DFT results

1T-hafnium ditelluride (+1.6% axial strain in the [11-20] direction) was studied in r2SCAN+rVV10, where its density of states within about 0.2 eV of the Fermi level equals 0.149 states/eV per atom.
monoclinic ordered Ta0.5Nb1.5PtSi2 (No. 8) (cell parameters taken from TaNb3Ni2Si4) was studied in r2SCAN, where its density of states within about 0.2 eV of the Fermi level equals 0.281 states/eV per atom.